1. aqueous species Ba(C6H5O2)(H2O)8⁺, capped square antiprismatic, singlet, ligand bound by 1 phenolic O, protonated at phenolic O; ligand, in any protonation state: catecholate: B3LYP-D4/C-PCM with no outer waters bond length Ba–O(phenolic) 2.687 Å, shortest Ba–O(water) distance 2.837 Å, d_max(Ba–OH2) 2.943 Å